Calculated properties

Compound; Case; Functional; Remark; Total Bader charge of the molecule [e]; Molecular bond distance d_mol [angstrom]; Δr_max of the host atoms [angstrom]; Strain energy E_strain of the host glass [eV]
SiO2 (amorphous, densified); one HF molecule, energetically preferred site in one glass model, centered 2.82 Å from the nearest atom of the unperturbed network, closest approach H–O at 1.80 Å, guest at rest; r2SCAN+rVV10; the glass is a bond-switching model; -0.03; 0.947; 0.17; 0.06
Si27C18O45H54 model of organosilicate glass (SiCOH) with a methyl-to-silicon ratio of 2:3; one N2 molecule, energetically preferred site in one glass model, centered 2.72 Å from the nearest atom of the unperturbed network, closest approach N–H at 2.64 Å, guest at rest; r2SCAN+rVV10; the glass is a bond-switching model; -0.02; 1.112; 0.28; 0.02